Simulation summary

formula; symmetry; system; theory; remark; isotropic part of the ²⁹Si hyperfine tensor [MHz]; axial component b of the ²⁹Si hyperfine tensor (A∥ = a + 2b) [MHz]
diamond cubic Si; Fd-3m; interstitial Y, charge +1, spin 1, about C3v symmetry, nucleus: Si with 4 Si at 2.35 to 2.36 Å, 5.97 Å from the atom with the most spin, mean of 6 alike; HSE; "the ground state is unsure; the isotropic part lacks core polarization"; -6.10; -0.29